{"compound": "rhombohedral HfZrVS6", "space_group": "R3", "system": "sheet, 1-layer slab", "method": "HSE06+D3(BJ)", "largest spin moment on one atom [μB]": 1.043}
{"compound": "triclinic K2Cu3Se4O12", "space_group": "P-1", "method": "r2SCAN", "largest spin moment on one atom [μB]": 0.707}
{"compound": "rhombohedral Fr4ZnP2", "space_group": "R-3m", "system": "neutral vacancy on the Zn sublattice (VZn), supercell of 28 atoms", "method": "r2SCAN", "remark": "doubtful: differences from other cells or methods may come from unequal k-meshes, smearings or other settings", "largest spin moment on one atom [μB]": 0.750}
{"compound": "monoclinic KCr5S8", "space_group": "C2/m", "method": "LDA", "remark": "not the ground state", "largest spin moment on one atom [μB]": 3.235}